Li<sub>2</sub>AuSb (space group No. 216), (331) surface | r2SCAN+rVV10 | γ<sub>surf</sub> 0.62 J/m2
tetragonal magnesium orthotitanate, (001) surface | r2SCAN (remark: may be polar) | γ<sub>surf</sub> 1.98 J/m2